Computed values

transition-state theory on r2SCAN+rVV10 gives the reaction Si2H6(g) → Si2H5* + H* (dissociative adsorption) at the two atoms of one dimer (bare Si and bare Si) on clean, fully strained Si0.5Ge0.5(001)-2×1, lattice-matched in plane to Si (strain −2.0%) (2.36 nm² cell) (remark: this method missed its lab check on barriers; one random arrangement of the alloy) a log10 of the rate constant of crossing the barrier in s⁻¹ (from the adsorbed state, 800 °C) of 11.1 and a log10 of the rate constant of crossing the barrier in s⁻¹ (from the adsorbed state, 1000 °C) of 11.2.